Simulation summary

Calculations on the reaction Ru(cymene)(chd) → C16H21Ru* + H* (by C-H scission; Ru(cymene)(chd) = (1,3-cyclohexadiene)(p-cymene)ruthenium) on bare (0001) face of ruthenium (1.01 nm² cell, gas at 10 Pa) with transition-state theory on optB88-vdW//r2SCAN+rVV10 (remark: r2SCAN+rVV10 missed its lab check on sticking probabilities; a higher saddle may lie on the way; crowded by its periodic images; with estimated vibrations) yield a log10 of the reverse rate constant in s⁻¹ (250 °C) of 4.5 and a log10 of the reaction probability per collision (250 °C) of 0.0. With transition-state theory on r2SCAN+rVV10, we obtain for the reaction RuO4 → RuO3* + O* at a full inhibitor layer of pivalic acid (bound by tBuCOOH → C5H9O2* + ½ H2; 3.9 per nm²) on pristine TiN(100) (1.78 nm² cell, gas at 10 Pa) (remark: not checked against measurements; each molecule is taken to wait as the bound ion; from a constrained structure, not a true saddle; the reference layer relaxed to a lower form; the top may be a constrained point on the way into the layer; with estimated vibrations) a log10 of the reverse rate constant in s⁻¹ (250 °C) of -23.0 and a log10 of the reaction probability per collision (250 °C) of -6.1. Calculations on the reaction O-H* + GeH4 → O-GeH3* + H2 on amorphous SiO2 with 4.1 OH/nm² (1.45 nm² cell, gas at 10 Pa) with transition-state theory on ωB97M-V//r2SCAN+rVV10 (remark: r2SCAN+rVV10 missed its lab check on sticking probabilities; one patch of a glass that a learned potential made; the slab has a lower form) yield a log10 of the reverse rate constant in s⁻¹ (250 °C) of -6.7 and a log10 of the reaction probability per collision (250 °C) of -17.4. With transition-state theory on HSE06-D3(BJ)//r2SCAN+rVV10, we obtain for the reaction O-H* + RuO4 → O-RuO3(OH)* on OH-terminated 4H-SiC(0001) (one OH per surface Si atom) (0.98 nm² cell, gas at 10 Pa) (remark: r2SCAN+rVV10 missed its lab check on sticking probabilities; a higher saddle may lie on the way; on the hexagonally stacked one of this polytype's two terraces; the path was followed in a higher electronic state) a log10 of the reverse rate constant in s⁻¹ (250 °C) of 12.0. Calculations on the reaction O-H* + Zr(NMe2)4 → O-Zr(NMe2)3* + HNMe2 (Zr(NMe2)4 = tetrakis(dimethylamido)zirconium) on hydroxylated monoclinic ZrO2 (-111) surface with a bridging OH density of 4.5 nm⁻² (1.33 nm² cell, gas at 10 Pa) with transition-state theory on optB88-vdW//r2SCAN+rVV10 (remark: r2SCAN+rVV10 missed its lab check on sticking probabilities; a lower path may exist) yield a log10 of the reverse rate constant in s⁻¹ (250 °C) of 6.3 and a log10 of the reaction probability per collision (250 °C) of 0.0. With transition-state theory on r2SCAN+rVV10, we obtain for the reaction O-H* + Hf(NMe2)4 → O-Hf(NMe2)3* + HNMe2 (Hf(NMe2)4 = tetrakis(dimethylamido)hafnium) at a full inhibitor layer of bis(dimethylamino)dimethylsilane (bound by SiMe2(NMe2)2 + H* → SiC4H12N* + C2H7N; 1.8 per nm²), less one molecule per cell, on amorphous Al2O3 with 7.2 OH/nm² (1.11 nm² cell, gas at 10 Pa) (remark: not checked against measurements; one patch of a glass that a learned potential made; other bonds change too; the slab has a lower form; with estimated vibrations) a log10 of the reverse rate constant in s⁻¹ (250 °C) of -3.4, a Arrhenius activation energy of desorption of the gaseous product (250 °C) of 1.55 eV, a log10 of the prefactor of desorption of the gaseous product in s⁻¹ (250 °C) of 16.8 and a log10 of the rate constant of desorption of the gaseous product in s⁻¹ (250 °C) of 1.9. With transition-state theory on rev-vdW-DF2//r2SCAN+rVV10, we obtain for the reaction HfCl4 → HfCl3* + Cl* at a full inhibitor layer of trichloro(propyl)silane (bound by Si(nPr)Cl3 → SiC3H7* + 3 Cl*; 1.3 per nm²) on bare W(110) (1.48 nm² cell, gas at 10 Pa) (remark: not checked against measurements; from a constrained structure, not a true saddle; the inhibitors move aside, over an unknown barrier; with estimated vibrations) a log10 of the reverse rate constant in s⁻¹ (250 °C) of 7.0 and a log10 of the reaction probability per collision (250 °C) of -0.2. Calculations on the reaction MoCl5 → MoCl4* + Cl* at a full inhibitor layer of hexafluoroacetylacetone (enol) (bound by Hhfac → C5HO2F6* + ½ H2; 2.6 per nm²) on bare Mo(110) (1.54 nm² cell, gas at 10 Pa) with transition-state theory on rev-vdW-DF2//r2SCAN+rVV10 (remark: not checked against measurements; from a constrained structure, not a true saddle; its electronic state is in doubt; the top may be a constrained point on the way into the layer; with estimated vibrations) yield a log10 of the reverse rate constant in s⁻¹ (400 °C) of 3.3. With transition-state theory on optB88-vdW//r2SCAN+rVV10, we obtain for the reaction O-H* + HfCp(NMe2)3 → O-Hf(C5H5)(NMe2)2* + HNMe2 (HfCp(NMe2)3 = (cyclopentadienyl)tris(dimethylamido)hafnium) at a full inhibitor layer of acetic acid (bound by AcOH + OH* → C2H3O2* + H2O; 6.7 per nm²), less one molecule per cell, on amorphous HfO2 with 6.7 OH/nm² (1.19 nm² cell, gas at 10 Pa) (remark: not checked against measurements; a surface atom is drawn up, over an unknown barrier; from a constrained structure, not a true saddle; one patch of a glass that a learned potential made; other bonds change too; the top may be a constrained point on the way into the layer; with estimated vibrations) a log10 of the reverse rate constant in s⁻¹ (250 °C) of -9.4. Calculations on the reaction [C4H9S]* + HfCl4 → Cl* + [C4H9S]HfCl3* at a full inhibitor layer of butanethiol (bound by BuSH → C4H9S* + H*; 4.4 per nm²) on pristine NiSi(010) in the Pnma setting, where b is the smallest lattice parameter (1.13 nm² cell, gas at 10 Pa) with transition-state theory on r2SCAN+rVV10 (remark: not checked against measurements; other bonds change too; the slab has a lower form; with estimated vibrations) yield a log10 of the reverse rate constant in s⁻¹ (250 °C) of 3.1. Calculations on the reaction O-H* + Hf(MeCp)2Me2 → O-Hf(MeCp)2Me* + CH4 (Hf(MeCp)2Me2 = dimethylbis(methylcyclopentadienyl)hafnium) on a-WO3 surface (4.1 OH nm⁻²) representing the native oxide of tungsten (1.46 nm² cell, gas at 10 Pa) with transition-state theory on ωB97M-V//r2SCAN+rVV10 (remark: r2SCAN+rVV10 missed its lab check on sticking probabilities; one patch of a glass that a learned potential made) yield a log10 of the reverse rate constant in s⁻¹ (250 °C) of -10.4. With transition-state theory on HSE06-D3(BJ)//r2SCAN+rVV10, we obtain for the reaction N-H* + Hf(OiPr)4 → N-Hf(OiPr)3* + iPrOH (Hf(OiPr)4 = tetraisopropoxohafnium) at a full inhibitor layer of acetic acid (bound by AcOH + NH2* → C2H3O2* + NH3; 4.3 per nm²) on a-Si3N4 with an areal density of 4.3 per nm² for NH2 and 4.3 per nm² for NH (1.16 nm² cell, gas at 10 Pa) (remark: not checked against measurements; its edge-sharing tetrahedra may be unusually reactive; one patch of a glass that a learned potential made; the slab has a lower form; with estimated vibrations) a log10 of the reverse rate constant in s⁻¹ (250 °C) of 8.6 and a log10 of the reaction probability per collision (250 °C) of -18.7. Calculations on the reaction Ru(EtCp)2 → C14H17Ru* + H* (by C-H scission, and then H2O leaves to the gas; Ru(EtCp)2 = bis(ethylcyclopentadienyl)ruthenium) at a full inhibitor layer of aniline (bound by aniline + OH* → C6H6N* + H2O; 3.6 per nm²), less one molecule per cell, on wurtzite CoO(0001) with 5.7 bridging OH per nm² (a model of cobalt's native oxide) (1.40 nm² cell, gas at 10 Pa) with transition-state theory on HSE06-D3(BJ)//r2SCAN+rVV10 (remark: not checked against measurements; an unconfirmed saddle; other bonds change too; the reference layer relaxed to a lower form; with estimated vibrations) yield a log10 of the reverse rate constant in s⁻¹ (250 °C) of 9.3. With transition-state theory on r2SCAN+rVV10, we obtain for the reaction CH3S* → CH3* + S* at a full inhibitor layer of methanethiol (bound by MeSH → CH3S* + ½ H2; 6.1 per nm²) on bare (111) face of copper (1.48 nm² cell) (remark: this method missed its lab check on layers' densities and losses; other bonds change too; the products may lie far above their lowest places) a log10 of the reverse rate constant in s⁻¹ (250 °C) of 4.2. Calculations on the reaction [C2H5O]* + MoO2Cl2 → Cl* + [C2H5O]MoO2Cl at a full inhibitor layer of ethanol (bound by EtOH → C2H5O* + H*; 5.1 per nm²) on bare C54-TiSi2(001) (1.57 nm² cell, gas at 10 Pa) with transition-state theory on optB88-vdW//r2SCAN+rVV10 (remark: not checked against measurements; from a constrained structure, not a true saddle; other bonds change too; the slab has a lower form; the top may be a constrained point on the way into the layer; with estimated vibrations) yield a log10 of the reverse rate constant in s⁻¹ (400 °C) of 8.5. Calculations on the reaction Ru(EtCp)* + H2 → RuH(EtCp)* + H* (with that H on an atom that held the fragment) on surface product of Ru(CpEt)2 + O-H* → O-Ru(CpEt)* + HCpEt on a-Ta2O5 with 4.7 OH sites per square nanometer (1.27 nm² cell, gas at 10 Pa) with transition-state theory on r2SCAN+rVV10 (remark: not checked against measurements; one patch of a glass that a learned potential made; the slab has a lower form) yield a log10 of the reverse rate constant in s⁻¹ (250 °C) of 8.4. Calculations on the reaction MoO2Cl2 → MoO2Cl* + Cl* at a full inhibitor layer of (dimethylamino)trimethylsilane (bound by SiMe3(NMe2) → SiC5H14N* + ½ H2; 1.8 per nm²), less one molecule per cell, on bare (111) face of platinum (1.67 nm² cell, gas at 10 Pa) with transition-state theory on optB88-vdW//r2SCAN+rVV10 (remark: not checked against measurements; an unconfirmed saddle; with estimated vibrations) yield a log10 of the reverse rate constant in s⁻¹ (400 °C) of 12.0 and a log10 of the forward rate per site in s⁻¹, ignoring the reverse reaction (400 °C) of 4.2.